We ran Boltzmann equation in r2SCAN on FeHfTe (space group F-43m) (temperature: 300) and found that its mean lattice thermal conductivity in r2SCAN at 300 K is 22.2 W/(m K), its lattice thermal conductivity in its worst direction at 300 K by the Boltzmann equation in r2SCAN is 22.19 W/(m K), its ratio of the best direction's lattice thermal conductivity to the worst's at 300 K by the Boltzmann equation in r2SCAN is 1.00, its mean width of the phonons, as a share of their frequency, at 300 K by the Boltzmann equation in r2SCAN is 0.5 % and its share of the lattice thermal conductivity that is tunnelling between modes at 300 K by the Boltzmann equation in r2SCAN is 0.0 %.